Calculated properties

Within r²SCAN+D3(BJ), BeLi2F4 in I-42m (remark: doubtful: it includes the strain energy of another functional's geometry) is found to have a ΔHf of -3.19 eV/atom. Experimentally, BeLi2F4 (R-3) has a formation enthalpy of -2274 kJ/mol (298 K).
Within EAM (force field), Ag1 Mg1 Pd2 in #216 (remark: doubtful: the cell is unstable against strain in DFT) is found to have a bulk modulus of 119 GPa.
Within SCAN+rVV10, Ge2 Y1 in #141 (+1% biaxial strain in the (001) plane) is found to have an average DOS within approximately ±0.2 eV of the Fermi level of 0.327 states/eV per atom.
Within vdW-DF-cx, Mn2Pd4InSn in R-3m (spins alternating (0001) planes) is found to have a magnetic moment per atom of 0.00 μB/atom.
Mo1 S5 Se3 W2 Zr1 in #6 (+0.5% uniaxial strain along [100]) was studied in rev-vdW-DF2, where its cell volume per atom equals 19.9 Å^3/atom.
Within TM, As2 Nb1 Sn2 Ti1 in #99 (remark: doubtful: the cell isn't fully relaxed) is found to have a ΔHf of -0.32 eV/atom.
Within HSE06 hybrid DFT, Cs1 Pr1 S2 in #166 (at 1 GPa) is found to have an average DOS within approximately ±0.2 eV of the Fermi level of 0.641 states/eV per atom, a DOS spin polarization near EF of 100 % and a maximum local spin moment of 2.025 μB.
Within rev-vdW-DF2, Sb8 Te3 in #166 is found to have an average DOS within approximately ±0.4 eV of the Fermi level of 0.205 states/eV per atom.
Bi1 Pt1 S1 in #198 was studied in r2SCAN meta-GGA, where its cell volume per atom equals 21.4 Å^3/atom.
Within HSE06 hybrid DFT, N2 Ta2 Ti3 Zr3 in #69 is found to have a ΔHf of -0.73 eV/atom.
As1 N5 Sc6 in #157 (-0.5% biaxial strain in the (0001) plane) was studied in HSE06 hybrid DFT, where its cell volume per atom equals 15.7 Å^3/atom.
Al4 Ga3 In1 N8 in #156 (at 6 GPa) was studied in HSE06 hybrid DFT, where its volume change equals -2.648 %.
Within PET-OMat-S+D3(BJ) (machine-learned potential), Hg5ZnSTe5 in P3m1 (remark: without LO-TO splitting) is found to have a highest Γ-point phonon frequency of 244 cm-1.
Al2 Nb1 O8 Ta1 in #8 (-2% biaxial strain in the (100) plane) was studied in r2SCAN meta-GGA (remark: doubtful), where its conduction-band effective mass equals 1.66 m₀.
Ni2 Si2 Ti1 Zr1 in #160 was studied in HSE06 hybrid DFT, where its calculated band-gap energy equals 1.01 eV.
NiAl2 in Fm-3m (on the lattice of NiSi2) was studied in DFT-LDA, where its bulk modulus equals 207 GPa.
Within vdW-DF3-opt2, Zn3Al4Ga in R-3m (+3.6% shear strain between [1-100] and [11-20]) is found to have a calculated band-gap energy of 0.00 eV.
Within HSE06 hybrid DFT, Hg3 Te7 Zn4 in #160 (R3m order with 29% unlike pairs) (remark: doubtful: it includes the strain energy of another functional's geometry) is found to have an energy per atom referenced to the R3m-ordered phase with 43% unlike pairs of 0.446 meV/atom.
monoclinic Pt₃Si (-0.75% biaxial strain in the (001) plane) was studied in r2SCAN meta-GGA, where its average DOS within approximately ±0.2 eV of the Fermi level equals 0.196 states/eV per atom, its total energy per atom referenced to zero strain equals 1.389 meV/atom and its average of the two in-plane principal stresses (tension taken as positive) equals -1.982 GPa.
Within PBEsol0, Li1 Rb1 S2 Zn1 in #119 is found to have a calculated smallest direct gap of 4.394 eV.
Co1 Ni1 Ru2 Si4 Sr4 in #1 was studied in DFT (PBEsol), where its cell volume per atom equals 22.9 Å^3/atom.
Within rev-vdW-DF2, C1 N6 O1 in #62 (at 1 GPa) is found to have a calculated smallest direct gap of 3.425 eV.
SrAg6As2 in P4/mmm (at 3 GPa) was studied in r2SCAN meta-GGA, where its average DOS within approximately ±0.2 eV of the Fermi level equals 0.317 states/eV per atom.
Al6 Zr1 in #225 was studied in PET-MAD-S 1.6 (machine-learned potential), where its cell volume per atom equals 18.6 Å^3/atom.
Within DFT (PBEsol), Al2 S2 Se3 in #8 (+1% uniaxial strain along [010]) is found to have a cell volume per atom of 22.3 Å^3/atom.
Zr2Nb2Si3 in C2/m was studied in DFT (PBEsol) (remark: without LO-TO splitting), where its highest Γ-point phonon frequency equals 454 cm-1.
Within MS2, As5 P3 in #1 (P1 order with 42% unlike pairs) (remark: doubtful: it includes the strain energy of another functional's geometry) is found to have an energy per atom referenced to the P1-ordered phase with 75% unlike pairs of -14.54 meV/atom.
Within EAM (force field), PtPd6Ag in P4/mmm is found to have a lowest zone-center optical phonon frequency (negative if imaginary) of 86.20 cm-1.
Within SevenNet-l3i5 (machine-learned potential), Ca2V3O8 in C2/m (+1.5% biaxial strain in the (001) plane) is found to have a total energy per atom referenced to zero strain of 2.573 meV/atom and an average of the two in-plane principal stresses (tension taken as positive) of 2.167 GPa.
Nb1 Ta1 W2 in #225 was studied in SCAN (remark: doubtful: it includes the strain energy of another functional's geometry), where its ΔHf equals -0.08 eV/atom.
Y2ScAlN4 in Cmmm was studied in r2SCAN meta-GGA, where its conduction-band effective mass equals 0.28 m₀.
MnCo3Pt2Ni2 in P-4m2 (at 4 GPa) was studied in TM, where its magnetic moment per atom equals 1.35 μB/atom.